Q: What does PET-OMat-S (machine-learned potential) give for orthorhombic Cs1 Fe2 P1 Sb1 [Cmcm, orthorhombic] (remark: doubtful: the cell and its end members may not have kept one structure)?
A: The energy relative to the composition-weighted average of CsFe<sub>2</sub>P<sub>2</sub> and CsFe<sub>2</sub>Sb<sub>2</sub> in their I4/mmm forms is 48.44 meV/atom.

Task: estimate the HSE06 hybrid DFT result for orthorhombic ordered CsFe<sub>2</sub>Sb<sub>1.5</sub>P<sub>0.5</sub> [Amm2, orthorhombic] (remark: doubtful: it includes the strain energy of another functional's geometry).
Answer: energy relative to the composition-weighted average of CsFe<sub>2</sub>P<sub>2</sub> and CsFe<sub>2</sub>Sb<sub>2</sub> in their I4/mmm forms 50.10 meV/atom